Simulation summary

GGA-PBEsol run on α-phase In2Se3 monolayer, at -1% biaxial strain, in a form with sixfold metals and the middle anion centred (AbCaB), on the polar form's lattice (remark: not checked against measurements) finished: energy relative to the polar phase = 33.99 meV per 5-atom cell
DFT-LDA run on α-In2Se3-like monolayer Ga2Se3, at +2% biaxial strain, in a form with sixfold metals and the middle anion moved along a lattice vector, on the polar form's lattice (remark: not checked against measurements) finished: energy relative to the polar phase = 64.95 meV per 5-atom cell
r²SCAN run on α-In2Se3-like monolayer In2S3, at -1% biaxial strain, in a form with sixfold metals and the middle anion centred (AbCaB), on the polar form's lattice (remark: not checked against measurements) finished: energy relative to the polar phase = 35.12 meV per 5-atom cell
GGA-PBEsol run on α-In2Se3-like monolayer Ga2S3, in a form with sixfold metals and the middle anion centred (AbCaB), on the polar form's lattice (remark: not checked against measurements) finished: energy relative to the polar phase = 339.54 meV per 5-atom cell